r2SCAN meta-GGA run on K4GeO3(NH2)2 (P21/c) finished: electron effective mass = 0.49 m_e
r2SCAN+rVV10 run on PaSnCl6 (R-3) finished: ΔH_f = -1.85 eV/atom
r2SCAN meta-GGA run on La2Pt3ZnGe4 (P-4m2, no. 115) finished: 3d-projected electron count per Zn site in the occupied bands = 9.9, centroid of the occupied Zn 3d PDOS (E_F = 0) = -7.63 eV, 4s-projected electron count per Ge site in the occupied bands = 1.4, centroid of the occupied Ge 4s PDOS (E_F = 0) = -9.02 eV, 4p-projected electron count per Ge site in the occupied bands = 2.9, centroid of the occupied Ge 4p PDOS (E_F = 0) = -3.53 eV
r2SCAN meta-GGA run on VMnSi4 (C2/m, no. 12) finished: local magnetic moment on V = -0.12 μB, local magnetic moment on Mn = 1.03 μB
r2SCAN+U run on Ba3Cr2PuO9 (P-3m1, no. 164) finished: first-neighbor distance r(Cr–O) = 1.98 Å, first-neighbor distance r(Pu–O) = 2.08 Å, first-neighbor distance r(Ba–O) = 2.78 Å
r2SCAN meta-GGA run on YNiIrGe2 (P4/nmm, no. 129) finished: average Bader volume of Y = 14.9 Å3, average Bader volume of Ni = 14.8 Å3, average Bader volume of Ir = 20.4 Å3, average Bader volume of Ge = 16.2 Å3
r2SCAN+rVV10 run on C10H14ClMnN5O5 (P-1, no. 2) finished: elastic tensor component C24 = 6.2 GPa, elastic tensor component C25 = 7.9 GPa, elastic tensor component C26 = 2.3 GPa, elastic tensor component C34 = 3.2 GPa, elastic tensor component C35 = 6.0 GPa, elastic tensor component C36 = -0.2 GPa
r2SCAN meta-GGA run on Ti6CoNi2 (Amm2) finished: average Bader volume of Ti = 11.7 Å3, average Bader volume of Co = 22.6 Å3, average Bader volume of Ni = 21.2 Å3